1T-PdSe2, (11-20)-oriented surface, film 5.6 angstroms in thickness / r²SCAN+rVV10 (remark: doubtful: it includes the strain energy of another functional's geometry) / surface energy 0.93 J/m^2
Cd2 Mg1 S1 Te2 (Cm, #8), (010)-oriented surface, film 8.8 angstroms in thickness / HISS+SOC / theoretical energy band gap 2.94 eV
HfCo4As2 (P42/mnm), Ga substituting for As, 1 in 8 / GGA-PBEsol / substitutional energy 0.64 eV
C4 Cu1 K3 N4 (R3c, #161), Li_i×, 24-atom simulation cell / MS0 / theoretical largest eigenvalue gap in the neighborhood of the Fermi level 2.934 eV / theoretical electronic gap between occupied and empty levels 0.485 eV
Ag7 Au1 Cu1 (P312, #149) / MS-B86bl / DOS within ~0.4 eV of EF 0.251 states/eV per atom
Al1 Cr1 (Fd-3m, #227) / optB88-vdW / highest spin moment of any atom 1.875 μ_B
Al1 Nb6 Pt1 (Pm-3, #200), Zn_Al, on 1 of 4 sublattice sites / GGA-PBEsol / substitutional energy 0.67 eV
Cd1 Cs1 Cu1 Se2 (C2/m, #12), V_Cs×, 30-atom simulation cell / HSE / theoretical largest eigenvalue gap in the neighborhood of the Fermi level 2.555 eV / theoretical electronic gap between occupied and empty levels 0.000 eV
La4YCu5 (P4/mmm) / GGA-PBEsol / lowest Γ-point phonon frequency excluding acoustic modes (imaginary reported as negative) 31.08 cm-1
La6RhSn2 (P31m) / r²SCAN / lattice parameter a 8.526 Å / c-axis lattice parameter 4.503 Å
As1 B2 Nb5 (Fmmm, #69) / r²SCAN+SOC / DOS within ~0.4 eV of EF 0.275 states/eV per atom
Hf2RhAl3 (R-3m) / MACE-MPA-0 (machine-learned potential) / formation enthalpy -0.69 eV/atom
Pt1 Ru2 Ti3 (P4/mmm, #123), (101)-oriented surface, film 5.9 angstroms in thickness / HISS / theoretical energy band gap 0.00 eV
fluorite CaF2, Co_Ca, on 1 of 8 sublattice sites / HSE / theoretical electronic gap between occupied and empty levels 6.145 eV / total magnetic moment per cell 3 μ_B / highest spin moment of any atom 2.761 μ_B
In1 Ni2 Y1 (P63/mmc, #194) / r²SCAN / DOS within ~0.2 eV of EF 0.674 states/eV per atom
ordered GaAs0.75Sb0.25 (Cm, #8), Te_Sb (site 2 of 2), on 1 of 6 sublattice sites / MS-PBEl (remark: doubtful: it includes the strain energy of another functional's geometry) / substitutional energy 0.20 eV